Task: estimate the r²SCAN result for CaPd4ZnSb2 (R-3m).
Answer: Im ε_inter at ħω = 0.5 eV 41, Im ε_inter at ħω = 0.75 eV 34, Im ε_inter at ħω = 1 eV 19, Im ε_inter at ħω = 1.25 eV 15, Im ε_inter at ħω = 1.5 eV 11 and Im ε_inter at ħω = 2 eV 17

Task: estimate the r²SCAN result for RhNbO4 (Cmmm).
Answer: Im ε_inter at ħω = 0.5 eV 0.14, Im ε_inter at ħω = 0.75 eV 0.63, Im ε_inter at ħω = 1 eV 1.0, Im ε_inter at ħω = 1.25 eV 2.4, Im ε_inter at ħω = 1.5 eV 3.4 and Im ε_inter at ħω = 2 eV 3.0

Q: What does r2SCAN+rVV10 give for NiRhTe4 (P2/m)?
A: The Im ε_inter at ħω = 3 eV is 9.9 and the Im ε_inter at ħω = 5 eV is 5.7.

Q: What does r²SCAN give for ZrTi3Ni12 (P4/mmm)?
A: The Im ε_inter at ħω = 0.5 eV is 3.9, the Im ε_inter at ħω = 0.75 eV is 8.7, the Im ε_inter at ħω = 1 eV is 21, the Im ε_inter at ħω = 1.25 eV is 43, the Im ε_inter at ħω = 1.5 eV is 49 and the Im ε_inter at ħω = 2 eV is 53.

Q: What does r²SCAN give for BaMg12Au6 (R-3m)?
A: The Im ε_inter at ħω = 0.5 eV is 108, the Im ε_inter at ħω = 0.75 eV is 52, the Im ε_inter at ħω = 1 eV is 46, the Im ε_inter at ħω = 1.25 eV is 38, the Im ε_inter at ħω = 1.5 eV is 22 and the Im ε_inter at ħω = 2 eV is 17.

Q: What does r²SCAN give for Sc6BiAs2Se3 (C2/m)?
A: The Im ε_inter at ħω = 3 eV is 9.2 and the Im ε_inter at ħω = 5 eV is 9.2.

Q: What does r2SCAN+rVV10 give for Ti2NbS6 (C2/m)?
A: The Im ε_inter at ħω = 3 eV is 3.0 and the Im ε_inter at ħω = 5 eV is 10.

Q: What does r²SCAN give for SrMg4Sn3 (P4/mmm)?
A: The Im ε_inter at ħω = 3 eV is 26 and the Im ε_inter at ħω = 5 eV is 4.2.

Q: What does r²SCAN give for Mg5Bi (R32)?
A: The Im ε_inter at ħω = 3 eV is 6.5 and the Im ε_inter at ħω = 5 eV is 1.7.

Q: What does r²SCAN give for Li2ZrP2 (P-3m1)?
A: The Im ε_inter at ħω = 3 eV is 4.4 and the Im ε_inter at ħω = 5 eV is 9.8.

Task: estimate the r²SCAN result for MgMoRu2 (P4/mmm).
Answer: Im ε_inter at ħω = 0.5 eV 45, Im ε_inter at ħω = 0.75 eV 23, Im ε_inter at ħω = 1 eV 28, Im ε_inter at ħω = 1.25 eV 39, Im ε_inter at ħω = 1.5 eV 33 and Im ε_inter at ħω = 2 eV 35

Task: estimate the r²SCAN result for trivanadium tetrasulfide (C2/m).
Answer: Im ε_inter at ħω = 3 eV 7.7 and Im ε_inter at ħω = 5 eV 8.7

Task: estimate the r²SCAN result for Sc6Ga2CO (P4/mmm).
Answer: Im ε_inter at ħω = 0.5 eV 6.0, Im ε_inter at ħω = 0.75 eV 4.2, Im ε_inter at ħω = 1 eV 6.0, Im ε_inter at ħω = 1.25 eV 11, Im ε_inter at ħω = 1.5 eV 23 and Im ε_inter at ħω = 2 eV 22

Q: What does r²SCAN give for CuSeS (Pmn21)?
A: The Im ε_inter at ħω = 0.5 eV is 15, the Im ε_inter at ħω = 0.75 eV is 17, the Im ε_inter at ħω = 1 eV is 10, the Im ε_inter at ħω = 1.25 eV is 5.9, the Im ε_inter at ħω = 1.5 eV is 4.2 and the Im ε_inter at ħω = 2 eV is 2.5.

Q: What does r²SCAN give for Pd8In2Sn (C2/m)?
A: The Im ε_inter at ħω = 3 eV is 9.3 and the Im ε_inter at ħω = 5 eV is 6.2.

Task: estimate the r²SCAN result for Y5ZrIr6 (Immm).
Answer: Im ε_inter at ħω = 3 eV 8.9 and Im ε_inter at ħω = 5 eV 12

Task: estimate the r²SCAN result for La2SiP4 (P21/m).
Answer: Im ε_inter at ħω = 0.5 eV 5.1, Im ε_inter at ħω = 0.75 eV 8.0, Im ε_inter at ħω = 1 eV 5.3, Im ε_inter at ħω = 1.25 eV 4.4, Im ε_inter at ħω = 1.5 eV 3.6 and Im ε_inter at ħω = 2 eV 4.6

Task: estimate the r²SCAN result for Ho6Cu16Al7 (Fm-3m).
Answer: Im ε_inter at ħω = 0.5 eV 118, Im ε_inter at ħω = 0.75 eV 77, Im ε_inter at ħω = 1 eV 54, Im ε_inter at ħω = 1.25 eV 38, Im ε_inter at ħω = 1.5 eV 25 and Im ε_inter at ħω = 2 eV 14

Q: What does r²SCAN give for BaSrPd2As4 (Amm2)?
A: The Im ε_inter at ħω = 0.5 eV is 62, the Im ε_inter at ħω = 0.75 eV is 37, the Im ε_inter at ħω = 1 eV is 23, the Im ε_inter at ħω = 1.25 eV is 16, the Im ε_inter at ħω = 1.5 eV is 12 and the Im ε_inter at ħω = 2 eV is 8.9.

Task: estimate the r²SCAN result for Ta2WRh9 (P4/mmm).
Answer: Im ε_inter at ħω = 0.5 eV 17, Im ε_inter at ħω = 0.75 eV 25, Im ε_inter at ħω = 1 eV 46, Im ε_inter at ħω = 1.25 eV 37, Im ε_inter at ħω = 1.5 eV 38 and Im ε_inter at ħω = 2 eV 44

Q: What does r²SCAN give for LaPdAu4 (P-6m2)?
A: The Im ε_inter at ħω = 0.5 eV is 98, the Im ε_inter at ħω = 0.75 eV is 59, the Im ε_inter at ħω = 1 eV is 34, the Im ε_inter at ħω = 1.25 eV is 21, the Im ε_inter at ħω = 1.5 eV is 12 and the Im ε_inter at ħω = 2 eV is 13.

Task: estimate the r²SCAN result for NiAs-type aluminium arsenide (P63/mmc).
Answer: Im ε_inter at ħω = 0.5 eV 3.6, Im ε_inter at ħω = 0.75 eV 2.2, Im ε_inter at ħω = 1 eV 1.4, Im ε_inter at ħω = 1.25 eV 1.8, Im ε_inter at ħω = 1.5 eV 5.7 and Im ε_inter at ħω = 2 eV 26

Q: What does r²SCAN give for CuPdOSe (P4/nmm)?
A: The Im ε_inter at ħω = 3 eV is 9.3 and the Im ε_inter at ħω = 5 eV is 4.2.

Q: What does r²SCAN give for Zr2CuAl2 (C2/m)?
A: The Im ε_inter at ħω = 0.5 eV is 58, the Im ε_inter at ħω = 0.75 eV is 45, the Im ε_inter at ħω = 1 eV is 38, the Im ε_inter at ħω = 1.25 eV is 29, the Im ε_inter at ħω = 1.5 eV is 21 and the Im ε_inter at ħω = 2 eV is 14.